Crystal; Case; Functional; Remark; Minimum segregation energy over all sites, relative to a substitutional site in bulk IrAl (negative if bound) [eV]
P_Ir at the Σ3 (111)[11̄0] STGB in CsCl-type IrAl; one solute atom per 0.62 nm²; PBEsol; not checked against measurements; -1.75